Relaxed structures from a DFT study of a Ge dangling bond (backed by two Ge and one Si) near the interface of SiO2 on relaxed Si0.25Ge0.75(001)

They can include metastable forms and reference structures, such as a clean host or a free molecule. Learned potentials proposed many of the starting structures, and made any amorphous part.

A reaction's end (Ge70H4O72Si66), relaxed in r2SCAN:
212
Lattice="11.2212 0 0 0 11.2212 0 0.0683 0.5976 30.4881" pbc="T T T"
O 10.607 5.556 0.112
O 11.151 0.313 0.367
O 3.649 11.192 0.422
Ge 1.67 7.461 0.478
O 5.334 9.274 0.454
H 6.334 2.429 0.701
Si 4.78 4.905 0.721
Si 6.701 6.409 0.726
Si 0.984 1.488 0.801
Si 9.657 4.493 0.891
Si 10.076 10.39 0.857
Si 5.892 8.393 1.715
Si 2.8 0.391 1.78
Ge 2.892 5.865 1.88
Ge 8.305 0.242 1.976
Ge 0.111 8.666 1.966
Ge 11.07 3.035 2.109
Ge 5.599 3.102 2.082
Ge 8.342 5.775 2.313
Ge 4.187 1.572 3.34
Ge 1.47 4.415 3.327
Ge 4.32 7.285 3.29
Ge 7.078 9.847 3.301
Ge 1.612 10.046 3.303
Ge 9.887 7.289 3.427
Ge 9.711 1.591 3.496
Ge 7.074 4.262 3.648
Ge 0.054 0.151 4.734
Si 2.932 8.641 4.745
Ge 5.625 11.302 4.696
Si 2.852 3.02 4.751
Ge 0.05 5.792 4.78
Ge 5.579 5.787 4.82
Si 8.493 8.634 4.816
Si 8.475 2.939 4.999
Ge 1.453 1.607 6.128
Ge 1.492 7.236 6.122
Ge 7.016 1.5 6.194
Si 4.195 4.373 6.178
Si 9.886 4.39 6.211
Ge 7.089 7.2 6.157
Si 4.248 9.985 6.161
Si 9.877 9.993 6.165
Ge 2.861 0.169 7.545
Ge 0.052 2.993 7.575
Ge 5.606 2.969 7.558
Ge 2.836 5.784 7.565
Ge 8.476 5.774 7.581
Ge 0.044 8.605 7.558
Ge 5.65 8.612 7.552
Ge 8.484 11.355 7.581
Ge 4.218 1.587 9.014
Ge 9.859 1.584 8.996
Ge 7.067 4.342 8.987
Ge 1.456 4.371 9.01
Ge 4.24 7.205 8.979
Ge 9.848 7.206 9.006
Ge 1.468 9.982 8.999
Ge 7.072 9.967 9.006
Si 2.859 3.003 10.403
Si 8.483 2.976 10.385
Ge 11.228 5.747 10.406
Ge 5.624 5.759 10.379
Si 2.87 8.592 10.391
Si 8.449 8.595 10.396
Ge 0.038 11.38 10.417
Ge 5.652 11.387 10.408
Si 9.82 9.967 11.744
Ge 1.475 1.617 11.8
Ge 7.097 1.607 11.793
Si 9.831 4.335 11.781
Si 4.226 4.373 11.771
Ge 1.463 7.163 11.759
Ge 7.043 7.187 11.77
Si 4.251 9.968 11.758
Ge 8.432 5.728 13.147
Ge 11.192 8.547 13.091
Ge 0.03 3.012 13.219
Ge 5.668 3.059 13.164
Ge 2.835 5.72 13.205
Ge 5.598 8.575 13.189
Ge 2.916 11.389 13.153
Ge 8.495 11.369 13.186
Ge 1.4 9.961 14.42
Ge 4.349 1.61 14.579
Ge 9.851 1.604 14.637
Ge 9.845 7.091 14.555
Ge 4.148 7.19 14.635
Ge 7.096 9.921 14.579
Ge 1.456 4.345 14.729
Ge 7.007 4.464 14.686
Si 8.515 8.526 15.934
Si 2.672 8.597 15.919
Si 2.89 2.872 16.046
Si 8.435 3.021 15.989
Ge 0.089 11.347 15.954
Ge 5.766 11.367 15.995
Ge 11.248 5.819 16.139
Ge 5.568 5.92 16.142
Ge 3.78 10.371 17.03
Si 2.048 0.858 17.124
Si 10.317 9.512 17.113
Si 7.22 1.55 17.339
Si 0.843 7.837 17.26
Si 4.269 4.298 17.385
Si 7.062 7.385 17.427
Ge 9.908 4.208 17.493
H 10.928 3.164 17.973
O 8.423 0.899 18.287
O 7.737 6.268 18.391
Si 5.555 2.668 18.542
O 3.296 5.08 18.502
O 6.491 8.546 18.457
H 3.985 10.02 18.499
O 9.899 9.939 18.653
O 1.867 0.797 18.784
O 1.035 7.712 18.911
O 4.37 1.614 18.985
Si 8.885 5.507 19.233
Si 9.01 11.08 19.381
Si 2.929 1.586 19.722
O 0.889 5.226 19.656
O 2.268 3.04 19.843
Si 2.377 4.623 19.759
O 9.946 6.624 19.765
O 6.252 3.171 19.915
Si 0.327 6.714 19.973
Si 6.655 9.152 19.954
O 7.71 10.37 20.043
O 9.964 0.614 20.472
O 8.163 4.84 20.532
O 5.213 9.687 20.497
Si 6.715 4.269 20.988
O 5.579 5.422 21.02
O 7.145 7.992 20.995
O 3.184 0.995 21.187
O 2.981 5.113 21.165
O 3.962 7.503 21.257
O 0.66 7.164 21.483
Si 4.223 5.97 21.695
Si 4.418 8.98 21.731
Si 10.554 11.461 21.947
O 3.127 9.82 22.196
O 10.035 9.952 22.176
O 0.944 11.437 22.176
O 6.837 3.503 22.391
Si 2.552 11.333 22.373
Si 6.932 7.964 22.606
O 5.533 8.758 22.916
O 9.916 1.242 23.037
Si 0.495 6.899 23.066
O 6.889 6.447 23.151
O 4.233 5.821 23.305
O 10.986 5.489 23.365
O 8.147 8.639 23.378
Si 9.656 9.136 23.506
O 10.767 8.01 23.735
O 3.08 0.634 23.811
O 1.925 6.953 23.798
Si 6.556 3.04 23.907
O 5.176 2.221 24.049
O 7.708 1.996 24.336
Si 9.319 1.952 24.358
O 9.847 3.455 24.379
Si 3.208 6.267 24.48
Si 10.125 5 24.644
Si 7.158 5.905 24.66
O 6.554 4.402 24.806
O 8.758 5.837 24.847
O 9.63 10.066 24.792
Si 4.081 1.355 24.866
O 2.82 4.956 25.323
O 3.908 7.35 25.446
O 9.783 1.216 25.724
O 3.197 2.393 25.724
O 6.504 6.967 25.705
O 4.775 11.542 25.916
O 10.982 5.174 25.997
Si 10.195 10.904 26.011
O 0.589 10.773 26.108
Si 3.228 3.844 26.41
Si 5.168 7.563 26.439
O 5.199 9.127 26.851
O 4.659 4.158 27.091
Si 4.498 10.559 27.193
O 2.885 10.436 27.331
O 9.562 10.296 27.373
Si 1.408 11.03 27.488
O 2.179 3.848 27.613
Si 10.739 5.104 27.586
O 1.3 1.383 27.8
O 4.987 6.687 27.792
O 9.236 5.611 27.942
O 10.936 3.58 28.144
Si 5.243 5.143 28.225
O 6.813 4.767 28.329
O 0.59 6.12 28.268
Si 1.164 2.874 28.379
O 5.025 11.117 28.627
Si 10.292 9.762 28.715
O 0.632 10.233 28.67
O 10.332 8.163 28.897
Si 8.08 5.445 29.057
Si 0.188 7.094 29.505
O 4.55 4.947 29.679
O 7.541 6.846 29.728
O 1.556 2.849 29.939
O 9.492 10.402 29.958
O 8.679 4.496 30.247
Si 5.172 11.346 30.263
Ge 7.118 1.681 30.41
H 2.749 9.075 30.44

A reaction's end (Ge70H4O72Si66), relaxed in r2SCAN:
212
Lattice="11.2212 0 0 0 11.2212 0 0.0683 0.5976 30.4881" pbc="T T T"
O 10.613 5.56 0.11
O 11.168 0.31 0.368
O 5.421 9.321 0.434
O 3.56 11.08 0.447
Ge 1.717 7.411 0.472
H 7.993 0.869 0.643
Si 4.833 4.791 0.734
Si 6.695 6.382 0.718
Si 1 1.487 0.812
Si 9.652 4.501 0.882
Si 10.163 10.335 0.856
Si 5.892 8.38 1.685
Si 2.785 0.376 1.821
Ge 5.73 2.887 1.898
Ge 2.941 5.808 1.865
Ge 0.164 8.612 1.976
Ge 11.082 3.052 2.095
Ge 8.477 0.133 2.152
Ge 8.327 5.756 2.317
Ge 4.196 1.625 3.314
Ge 1.477 4.423 3.332
Ge 4.318 7.275 3.277
Ge 7.009 9.827 3.319
Ge 1.609 10.036 3.325
Ge 9.877 7.275 3.419
Ge 9.775 1.646 3.56
Ge 7.024 4.189 3.571
Ge 5.586 0.114 4.696
Si 2.938 8.629 4.749
Ge 0.072 0.137 4.769
Si 2.847 3.015 4.75
Ge 0.045 5.794 4.781
Ge 5.588 5.751 4.78
Si 8.491 8.632 4.81
Si 8.447 2.967 4.999
Ge 1.464 1.612 6.144
Ge 1.49 7.232 6.125
Ge 7.077 7.179 6.134
Ge 7.014 1.498 6.192
Si 4.191 4.374 6.168
Si 9.877 4.396 6.212
Si 4.247 9.982 6.162
Si 9.865 9.989 6.173
Ge 5.65 8.601 7.541
Ge 2.864 0.165 7.553
Ge 0.041 2.992 7.575
Ge 5.602 2.971 7.552
Ge 2.835 5.779 7.564
Ge 8.473 5.781 7.58
Ge 0.041 8.602 7.56
Ge 8.475 11.354 7.585
Ge 4.221 1.589 9.016
Ge 9.852 1.584 8.997
Ge 7.061 4.345 8.983
Ge 1.451 4.369 9.008
Ge 4.236 7.204 8.976
Ge 9.844 7.207 9.009
Ge 1.463 9.982 9.001
Ge 7.065 9.959 9.003
Si 2.854 3.002 10.402
Si 8.477 2.977 10.384
Ge 11.224 5.746 10.406
Ge 5.619 5.76 10.378
Si 2.866 8.592 10.391
Si 8.445 8.596 10.398
Ge 0.033 11.381 10.418
Ge 5.649 11.383 10.408
Si 9.816 9.968 11.745
Ge 1.471 1.617 11.8
Ge 7.092 1.606 11.793
Si 9.826 4.335 11.78
Si 4.221 4.374 11.77
Ge 1.459 7.163 11.758
Ge 7.038 7.187 11.771
Si 4.245 9.968 11.758
Ge 8.428 5.728 13.147
Ge 11.187 8.547 13.09
Ge 11.246 3.013 13.219
Ge 5.662 3.058 13.162
Ge 2.83 5.72 13.205
Ge 5.593 8.576 13.189
Ge 2.912 11.39 13.153
Ge 8.491 11.371 13.187
Ge 1.395 9.962 14.42
Ge 4.345 1.611 14.58
Ge 9.846 1.606 14.638
Ge 9.839 7.093 14.556
Ge 4.143 7.191 14.634
Ge 7.09 9.924 14.58
Ge 1.451 4.347 14.729
Ge 7.002 4.464 14.685
Si 8.511 8.529 15.934
Si 2.666 8.598 15.919
Si 2.885 2.874 16.046
Si 8.43 3.023 15.99
Ge 0.085 11.349 15.955
Ge 5.761 11.368 15.998
Ge 11.244 5.821 16.14
Ge 5.563 5.922 16.142
Ge 3.774 10.372 17.03
Si 2.043 0.861 17.125
Si 10.312 9.515 17.114
Si 7.216 1.553 17.34
Si 0.838 7.84 17.261
Si 4.263 4.302 17.385
Si 7.057 7.388 17.427
Ge 9.903 4.212 17.493
H 10.922 3.167 17.973
O 8.418 0.903 18.29
O 7.731 6.273 18.392
Si 5.55 2.673 18.541
O 3.292 5.084 18.503
O 6.485 8.55 18.456
H 3.974 10.019 18.5
O 9.895 9.943 18.654
O 1.864 0.8 18.785
O 1.031 7.716 18.912
O 4.366 1.618 18.985
Si 8.881 5.511 19.232
Si 9.005 11.083 19.383
Si 2.926 1.591 19.722
O 0.885 5.231 19.66
O 2.263 3.044 19.843
Si 2.373 4.627 19.762
O 9.942 6.629 19.764
O 6.245 3.18 19.915
Si 0.322 6.718 19.974
Si 6.65 9.155 19.954
O 7.705 10.372 20.044
O 9.959 0.615 20.476
O 8.159 4.846 20.532
O 5.208 9.69 20.497
Si 6.71 4.276 20.988
O 5.575 5.429 21.024
O 7.14 7.994 20.994
O 3.182 0.999 21.187
O 2.978 5.114 21.168
O 3.953 7.508 21.255
O 0.653 7.171 21.484
Si 4.217 5.976 21.697
Si 4.411 8.983 21.73
Si 10.551 11.465 21.951
O 3.122 9.825 22.196
O 10.036 9.956 22.184
O 0.942 11.445 22.177
O 6.835 3.509 22.39
Si 2.549 11.339 22.373
Si 6.927 7.968 22.604
O 5.526 8.757 22.914
O 9.912 1.243 23.042
Si 0.49 6.906 23.067
O 6.894 6.452 23.151
O 4.227 5.831 23.308
O 10.989 5.491 23.366
O 8.138 8.652 23.375
Si 9.649 9.141 23.512
O 10.755 8.009 23.739
O 3.079 0.639 23.811
O 1.921 6.97 23.797
Si 6.553 3.049 23.907
O 5.173 2.231 24.047
O 7.702 2.001 24.335
Si 9.313 1.956 24.361
O 9.843 3.458 24.379
Si 3.205 6.287 24.482
Si 10.127 5.001 24.645
Si 7.162 5.913 24.662
O 6.557 4.411 24.805
O 9.62 10.064 24.802
Si 4.075 1.37 24.864
O 8.763 5.842 24.852
O 2.81 4.983 25.333
O 3.91 7.375 25.439
O 9.769 1.219 25.73
O 3.188 2.415 25.709
O 6.506 6.981 25.701
O 4.766 11.563 25.922
O 10.993 5.166 25.995
Si 10.184 10.908 26.018
O 0.577 10.781 26.111
Si 3.23 3.861 26.406
Si 5.17 7.581 26.434
O 5.205 9.146 26.852
O 4.668 4.173 27.07
Si 4.489 10.57 27.192
O 2.877 10.426 27.314
O 9.557 10.301 27.385
Si 1.407 11.033 27.484
O 2.197 3.852 27.624
Si 10.753 5.101 27.584
O 1.318 1.386 27.8
O 4.984 6.702 27.783
O 9.253 5.617 27.934
O 10.953 3.58 28.15
Si 5.251 5.157 28.208
O 6.825 4.791 28.292
O 0.605 6.116 28.265
Si 1.182 2.875 28.386
O 4.986 11.14 28.634
Si 10.298 9.759 28.717
O 0.634 10.241 28.671
O 10.349 8.161 28.893
Si 8.09 5.451 29.041
Si 0.203 7.089 29.502
O 4.563 4.942 29.657
O 7.548 6.844 29.723
O 1.575 2.84 29.946
O 9.513 10.389 29.979
O 8.692 4.495 30.225
Si 5.107 11.37 30.271
Ge 6.663 2.075 30.44
H 2.781 9.042 30.436

A reaction's end (Ge70H4O72Si66), relaxed in r2SCAN:
212
Lattice="11.2212 0 0 0 11.2212 0 0.0683 0.5976 30.4881" pbc="T T T"
H 5.862 0.34 0.093
O 10.558 5.538 0.097
Ge 7.212 1.717 0.201
O 11.175 0.325 0.339
O 5.257 9.17 0.436
O 3.453 11.038 0.422
Ge 1.668 7.421 0.492
Si 0.989 1.502 0.818
Si 4.825 4.824 0.752
Si 6.708 6.383 0.754
Si 9.648 4.494 0.941
Si 10.098 10.412 0.853
Si 5.892 8.363 1.734
Si 2.753 0.378 1.845
Ge 5.794 2.968 1.926
Ge 2.936 5.838 1.879
Ge 8.392 0.333 2.007
Ge 0.118 8.672 1.966
Ge 11.085 3.046 2.133
Ge 8.334 5.772 2.356
Ge 4.246 1.621 3.279
Ge 1.491 4.433 3.337
Ge 4.326 7.275 3.312
Ge 7.077 9.906 3.256
Ge 1.595 10.038 3.344
Ge 9.893 7.299 3.429
Ge 9.769 1.609 3.567
Ge 7.028 4.232 3.637
Ge 5.618 0.111 4.678
Si 2.88 3.017 4.728
Ge 0.082 0.156 4.789
Ge 0.058 5.806 4.785
Ge 5.596 5.782 4.832
Si 2.944 8.643 4.76
Si 8.491 8.667 4.787
Si 8.472 2.967 5.006
Ge 1.493 1.623 6.139
Ge 1.499 7.241 6.133
Ge 7.094 7.223 6.143
Ge 7.023 1.507 6.192
Si 4.198 4.376 6.178
Si 9.89 4.407 6.216
Si 4.264 10.001 6.158
Si 9.872 9.999 6.174
Ge 5.659 8.625 7.549
Ge 2.883 0.179 7.554
Ge 0.064 3.004 7.571
Ge 5.612 2.975 7.557
Ge 2.84 5.783 7.569
Ge 8.484 5.8 7.576
Ge 0.044 8.611 7.562
Ge 8.482 11.363 7.587
Ge 4.232 1.597 9.023
Ge 9.867 1.594 8.99
Ge 1.459 4.378 9.016
Ge 7.073 4.358 8.978
Ge 4.246 7.213 8.973
Ge 9.853 7.216 9.014
Ge 1.474 9.993 8.995
Ge 7.074 9.975 9.012
Si 2.863 3.009 10.406
Si 8.489 2.988 10.377
Ge 5.628 5.767 10.375
Ge 11.23 5.754 10.41
Si 2.873 8.599 10.387
Si 8.452 8.604 10.401
Ge 0.043 11.389 10.414
Ge 5.658 11.394 10.416
Si 9.825 9.976 11.743
Ge 1.478 1.623 11.8
Ge 7.104 1.618 11.79
Si 9.832 4.341 11.781
Si 4.23 4.383 11.77
Ge 1.467 7.171 11.757
Ge 7.045 7.193 11.771
Si 4.251 9.974 11.758
Ge 8.432 5.733 13.149
Ge 11.194 8.553 13.089
Ge 0.03 3.017 13.218
Ge 5.67 3.066 13.161
Ge 2.836 5.727 13.203
Ge 5.598 8.58 13.188
Ge 2.916 11.393 13.153
Ge 8.499 11.378 13.184
Ge 1.4 9.964 14.422
Ge 4.35 1.616 14.574
Ge 9.852 1.61 14.637
Ge 9.845 7.098 14.555
Ge 4.146 7.197 14.634
Ge 7.097 9.928 14.574
Ge 1.455 4.352 14.726
Ge 7.007 4.468 14.686
Si 8.514 8.533 15.932
Si 2.669 8.6 15.922
Si 2.887 2.876 16.039
Si 8.434 3.025 15.989
Ge 0.087 11.35 15.954
Ge 5.765 11.371 15.99
Ge 11.248 5.824 16.14
Ge 5.563 5.923 16.139
Ge 3.78 10.376 17.026
Si 2.046 0.86 17.119
Si 10.314 9.516 17.114
Si 7.215 1.553 17.334
Si 0.842 7.842 17.266
Si 4.26 4.303 17.379
Si 7.056 7.389 17.42
Ge 9.906 4.213 17.492
H 10.924 3.17 17.977
O 8.411 0.902 18.291
O 7.732 6.275 18.386
Si 5.548 2.674 18.53
O 3.286 5.078 18.5
O 6.48 8.548 18.451
H 3.983 10.029 18.497
O 9.892 9.943 18.654
O 1.865 0.796 18.779
O 1.032 7.715 18.918
O 4.365 1.622 18.984
Si 8.88 5.513 19.228
Si 8.998 11.079 19.381
Si 2.924 1.588 19.717
O 0.879 5.227 19.656
O 2.255 3.038 19.843
Si 2.366 4.621 19.756
O 9.939 6.632 19.763
O 6.249 3.185 19.899
Si 6.646 9.148 19.949
Si 0.319 6.715 19.975
O 7.7 10.366 20.043
O 9.948 0.611 20.479
O 8.156 4.852 20.529
O 5.204 9.681 20.498
Si 6.705 4.28 20.974
O 5.567 5.431 21.009
O 7.136 7.984 20.986
O 3.18 0.992 21.182
O 2.969 5.107 21.163
O 3.939 7.502 21.256
O 0.644 7.155 21.491
Si 4.209 5.969 21.689
Si 4.409 8.975 21.731
Si 10.544 11.453 21.948
O 3.125 9.821 22.204
O 10.031 9.943 22.183
O 0.936 11.431 22.163
O 6.817 3.509 22.375
Si 2.542 11.332 22.365
Si 6.925 7.949 22.595
O 5.525 8.738 22.913
O 9.916 1.228 23.049
O 6.893 6.43 23.139
Si 0.485 6.893 23.074
O 4.225 5.814 23.299
O 10.989 5.479 23.387
O 8.138 8.625 23.369
Si 9.644 9.127 23.51
O 10.757 8.003 23.746
O 3.054 0.644 23.806
O 1.919 6.954 23.798
Si 6.539 3.039 23.886
O 5.154 2.227 24.031
O 7.682 1.98 24.302
Si 9.291 1.942 24.353
O 9.818 3.445 24.376
Si 3.199 6.257 24.474
Si 10.119 4.983 24.658
Si 7.161 5.893 24.65
O 6.555 4.392 24.798
O 9.595 10.056 24.797
Si 4.063 1.364 24.851
O 8.758 5.832 24.857
O 2.805 4.947 25.317
O 3.902 7.33 25.447
O 9.716 1.211 25.735
O 3.199 2.396 25.732
O 6.504 6.957 25.69
O 4.757 11.538 25.895
O 10.97 5.129 26.018
Si 10.146 10.902 26.016
O 0.541 10.808 26.094
Si 3.228 3.849 26.413
Si 5.17 7.545 26.425
O 5.195 9.118 26.814
O 4.659 4.178 27.087
Si 4.444 10.521 27.127
O 2.837 10.381 27.242
O 9.536 10.281 27.382
Si 1.383 11.022 27.462
O 2.185 3.846 27.621
Si 10.744 5.066 27.609
O 1.351 1.369 27.817
O 5.008 6.697 27.794
O 9.239 5.56 27.976
O 10.954 3.547 28.176
Si 5.238 5.15 28.238
O 0.584 6.101 28.279
Si 1.195 2.858 28.401
O 6.807 4.759 28.356
O 0.621 10.222 28.647
O 4.904 11.061 28.605
Si 10.282 9.752 28.719
O 10.326 8.153 28.898
Si 8.077 5.43 29.083
Si 0.173 7.078 29.515
O 4.534 4.964 29.68
O 7.564 6.831 29.756
O 1.601 2.844 29.957
O 9.503 10.403 29.968
Si 4.893 11.142 30.222
O 8.657 4.457 30.293
H 2.722 9.026 30.394

A reaction's end (Ge70H4O72Si66), relaxed in HSE06:
212
Lattice="11.2212 0 0 0 11.2212 0 0.0683 0.5976 30.4881" pbc="T T T"
O 10.585 5.57 0.121
O 11.152 0.304 0.387
O 3.66 11.182 0.439
Ge 1.662 7.454 0.485
O 5.334 9.264 0.458
H 6.321 2.421 0.731
Si 4.778 4.913 0.738
Si 6.7 6.405 0.746
Si 0.985 1.481 0.798
Si 9.652 4.496 0.903
Si 10.077 10.383 0.866
Si 5.889 8.39 1.721
Si 2.8 0.389 1.784
Ge 2.887 5.866 1.89
Ge 8.3 0.238 1.977
Ge 0.111 8.661 1.976
Ge 11.075 3.035 2.109
Ge 5.595 3.101 2.088
Ge 8.342 5.774 2.331
Ge 4.182 1.571 3.346
Ge 1.472 4.412 3.335
Ge 4.317 7.286 3.295
Ge 7.078 9.843 3.305
Ge 1.613 10.046 3.307
Ge 9.888 7.29 3.439
Ge 9.71 1.589 3.493
Ge 7.073 4.255 3.657
Ge 0.053 0.151 4.732
Ge 5.623 11.299 4.695
Si 2.852 3.02 4.758
Ge 0.049 5.789 4.786
Ge 5.577 5.785 4.82
Si 2.934 8.643 4.75
Si 8.492 8.633 4.824
Si 8.478 2.934 5.002
Ge 1.451 1.605 6.13
Ge 1.492 7.236 6.124
Ge 7.014 1.497 6.195
Si 4.193 4.373 6.18
Si 9.884 4.388 6.213
Ge 7.086 7.197 6.159
Si 4.248 9.986 6.164
Si 9.877 9.994 6.165
Ge 2.86 0.169 7.546
Ge 0.051 2.993 7.576
Ge 5.606 2.969 7.556
Ge 2.836 5.784 7.566
Ge 8.476 5.772 7.581
Ge 0.042 8.606 7.558
Ge 5.649 8.612 7.552
Ge 8.484 11.353 7.581
Ge 4.217 1.588 9.014
Ge 9.858 1.584 8.996
Ge 7.066 4.342 8.987
Ge 1.457 4.37 9.011
Ge 4.239 7.206 8.979
Ge 9.847 7.207 9.006
Ge 1.468 9.982 9
Ge 7.072 9.966 9.006
Si 2.859 3.004 10.404
Si 8.484 2.977 10.383
Ge 11.228 5.748 10.405
Ge 5.624 5.76 10.377
Si 2.869 8.593 10.391
Si 8.449 8.594 10.397
Ge 0.039 11.382 10.416
Ge 5.652 11.387 10.406
Si 9.82 9.967 11.739
Ge 1.475 1.617 11.8
Ge 7.096 1.607 11.79
Si 9.831 4.336 11.776
Si 4.226 4.375 11.768
Ge 1.464 7.164 11.757
Ge 7.041 7.187 11.771
Si 4.25 9.968 11.754
Ge 8.433 5.727 13.144
Ge 11.191 8.548 13.087
Ge 11.249 3.015 13.215
Ge 5.668 3.06 13.158
Ge 2.837 5.722 13.202
Ge 5.595 8.577 13.188
Ge 2.919 11.389 13.151
Ge 8.495 11.369 13.18
Ge 1.402 9.96 14.417
Ge 4.351 1.611 14.574
Ge 9.848 1.606 14.631
Ge 9.843 7.095 14.552
Ge 4.144 7.194 14.637
Ge 7.097 9.924 14.575
Ge 1.455 4.35 14.724
Ge 7.008 4.462 14.682
Si 8.516 8.53 15.929
Si 2.664 8.599 15.922
Ge 0.093 11.352 15.941
Si 2.891 2.875 16.032
Si 8.436 3.02 15.986
Ge 5.767 11.372 15.99
Ge 11.245 5.822 16.132
Ge 5.573 5.92 16.136
Ge 3.778 10.379 17.022
Si 2.051 0.868 17.111
Si 10.317 9.521 17.101
Si 7.218 1.556 17.339
Si 0.833 7.84 17.259
Si 4.268 4.295 17.37
Si 7.07 7.382 17.422
Ge 9.918 4.203 17.483
H 10.938 3.157 17.96
O 8.409 0.911 18.3
O 7.762 6.267 18.369
Si 5.544 2.669 18.53
O 3.299 5.075 18.486
O 6.497 8.533 18.457
H 3.981 10.026 18.493
O 9.897 9.96 18.634
O 1.862 0.819 18.768
O 1.013 7.709 18.909
O 4.361 1.611 18.958
Si 8.889 5.493 19.223
Si 9.008 11.085 19.378
O 0.9 5.225 19.644
Si 2.929 1.593 19.708
Si 2.389 4.629 19.749
O 2.283 3.049 19.846
O 9.947 6.597 19.779
O 6.213 3.176 19.912
Si 6.658 9.148 19.949
Si 0.325 6.702 19.974
O 7.715 10.361 20.033
O 9.961 0.609 20.475
O 8.15 4.816 20.504
O 5.216 9.685 20.481
Si 6.706 4.259 20.98
O 5.586 5.422 21.042
O 7.142 7.998 20.998
O 2.993 5.131 21.145
O 3.188 0.998 21.169
O 3.979 7.513 21.271
O 0.66 7.144 21.485
Si 4.228 5.978 21.7
Si 4.428 8.995 21.726
Si 10.565 11.47 21.946
O 3.138 9.835 22.186
O 10.06 9.962 22.191
O 0.955 11.454 22.165
O 6.845 3.488 22.377
Si 2.561 11.346 22.361
Si 6.933 7.986 22.606
O 5.544 8.793 22.909
O 9.93 1.25 23.035
Si 0.493 6.893 23.068
O 6.88 6.476 23.162
O 4.212 5.821 23.306
O 10.99 5.485 23.378
O 8.152 8.662 23.364
Si 9.663 9.14 23.507
O 10.758 8.001 23.725
O 3.089 0.648 23.797
O 1.916 6.959 23.809
Si 6.566 3.037 23.895
O 5.202 2.199 24.042
O 7.729 2.012 24.332
Si 9.336 1.953 24.359
O 9.879 3.447 24.395
Si 3.201 6.273 24.485
Si 10.126 4.997 24.652
Si 7.152 5.906 24.657
O 6.544 4.405 24.781
O 8.749 5.817 24.836
O 9.633 10.048 24.805
Si 4.092 1.357 24.858
O 2.819 4.969 25.337
O 3.913 7.352 25.444
O 9.784 1.203 25.72
O 3.224 2.413 25.705
O 6.504 6.958 25.712
O 4.761 11.54 25.919
O 10.963 5.189 26.011
Si 10.195 10.894 26.016
O 0.586 10.76 26.111
Si 3.233 3.85 26.413
Si 5.169 7.563 26.439
O 5.199 9.128 26.846
O 4.652 4.17 27.11
Si 4.494 10.554 27.193
O 2.883 10.425 27.333
O 9.562 10.3 27.382
Si 1.407 11.02 27.485
O 2.177 3.833 27.606
Si 10.728 5.095 27.597
O 1.303 1.374 27.785
O 4.99 6.694 27.794
O 9.229 5.596 27.965
O 10.936 3.567 28.132
Si 5.238 5.155 28.24
O 0.579 6.103 28.286
Si 1.161 2.86 28.368
O 6.803 4.768 28.353
O 5.018 11.106 28.629
Si 10.296 9.761 28.716
O 0.633 10.233 28.67
O 10.338 8.163 28.887
Si 8.073 5.439 29.078
Si 0.177 7.089 29.51
O 4.545 4.973 29.693
O 7.536 6.837 29.751
O 1.545 2.829 29.928
O 9.501 10.394 29.964
O 8.673 4.491 30.267
Si 5.171 11.333 30.265
Ge 7.121 1.674 30.403
H 2.742 9.062 30.437
